DFT results

With r2SCAN+U+rVV10, we obtain for TiV2O4 [Fd-3m] an enthalpy of formation of -2.69 eV per atom.
Calculations on LaInO [P4/nmm, #129] with HSE06 yield a theoretical band gap of 0.00 eV.
Calculations on Cu on Ge's site in BeZnGe2As4 [I-42m] with the study of a defect (r2SCAN, against HSE06's band edges) yield a defect formation energy E_f (E_F at midgap, most favorable chemical potentials) of 1.74 eV.
Calculations on Ca3CdFe12Ti16O48 [R3] with r2SCAN+U yield a shear modulus of 101 GPa and an elastic modulus (E) of 261 GPa.
With r2SCAN, we obtain for the (10-1) surface of In3AlN4 [Cm] a surface energy γ of 1.55 J/m2.
With r2SCAN, we obtain for InF3 (indium fluoride) [Cmcm, #63] a theoretical band gap of 5.23 eV. Experiment gives InF3 (R-3c) a band gap of 8.2 eV.
With r2SCAN, we obtain for Gd2O2(CN2) (gadolinium dioxymonocyanamide) [P-3m1, #164] a K_0 of 124 GPa.
Calculations on ScTi2N3 [P-3m1] with r2SCAN yield a mean specific surface energy of the Wulff polyhedron of 1.458 J/m2, a percentage of total facet area from the dominant form in the equilibrium morphology of 100 %, a flatness of the Wulff construction of 1, an elongation of the Wulff shape of 1, a sphericity (Wulff construction) of 0.81 and a formation energy at a particle size of 5 nm of -1.889 eV per atom.
Calculations on the (110) face of epsilon-dititanium nitride [P4_2/mnm, #136] with r2SCAN yield an adsorption energy of the undissociated H2O molecule with the r²SCAN meta-GGA of -1.27 eV.
Calculations on interstitial Zn in CaLu2O4 [Pnma] with r2SCAN, against HSE06's band edges yield an E_C − E_D of 1.36 eV, an acceptor ionization energy ΔE_A from the valence band edge of 4.71 eV and a deepest defect level measured from the nearest band edge of 1.36 eV.
Calculations on NaZn2GaTe4 [I-42m, #121] with HSE06 yield a theoretical smallest direct band-gap energy E_g,dir of 1.98 eV.
Calculations on Ba4Au7AlF32 [P1, #1] with r2SCAN yield a net magnetic moment μ of 0.00 μ_B/atom.
With r2SCAN, we obtain for LiMg32Pt16Sn15 [Fmm2, #42] a ρ of 7.60 g/cm^3, an E_hull (compound itself excluded from the hull) of 19 meV per atom, a cohesive energy of 3.67 eV per atom and a DOS at E_F of 0.16 per eV per atom.
Calculations on the (001) face of YPd6Cd5 [P2/m, #10] with r2SCAN (remark: on (001), S next to Cd and Pd, H to Pd) yield an energy barrier for H2S dissociation from the molecularly adsorbed state (r²SCAN) of 0.31 eV and a H2S dissociation TS energy (r2SCAN) of -0.041 eV.
With r2SCAN+rVV10, we obtain for the (110) face of YNi2Ga [Pnma, #62] (nonmagnetic calculation) a surface energy γ of 1.77 J/m2.
With HSE06, we obtain for CsNaCdS2 [I-4m2] a net magnetic moment μ of 0.00 μ_B/atom.
With r2SCAN+rVV10, we obtain for ZnMo8O10 [I4_1md, #109] an average volume per atom of 11.3 A^3/atom.
Calculations on Co16Ru47Zn [Cm, #8] with r2SCAN (remark: the magnetic order is undecided) yield a maximum local moment m_max of 1.38 μB, a μ_0M of 0.00 T and an unsigned degree of spin polarisation at E_F of 0.00 %.
Calculations on low cristobalite (silica) with r2SCAN yield an ε_STH − ε_VBM of 1.87 eV, a hole self-trapping energy of 0.60 eV and a depth of the small hole polaron state localised on oxygen of 1.87 eV.
Calculations on Cu(i) in β-cadmium diphosphide with r2SCAN yield a change in total magnetic moment of the cell on adding one Cu atom of 0.00 μB.
Calculations on Mg2TeI2 [R-3m, #166] with r2SCAN+rVV10 yield a net magnetic moment μ of 0.00 μ_B/atom.
Calculations on Nb2MoO8 [P1, #1] with r2SCAN+rVV10 yield an interband spacing to the next-higher band at the electron band edge of 0.41 eV, a closest approach in energy of the top valence band to the next lower band around the VBM of 0.01 eV, an effective hole mass m_h* along the direction of smallest mass of 1.10 m_e, a m_h* along the heaviest direction of 28.23 m_e, an abs(E_v↑ − E_v↓) of 0.00 eV and a separation ΔE between the top valence band and the next lower band at the hole band edge of 0.05 eV.
Calculations on the (01-18) surface of Hf3TiN4 [R-3m] with r2SCAN yield a meta-GGA (r2SCAN) adsorption energy for *F of -2.919 eV.
With r2SCAN, we obtain for the (021) face of LaGe (lanthanum monogermanide) [Cmcm, #63] (remark: on (021), with the saddle 0.06 eV below the gas) a dissociative adsorption barrier of gas-phase NH3 (r2SCAN) of 0.00 eV.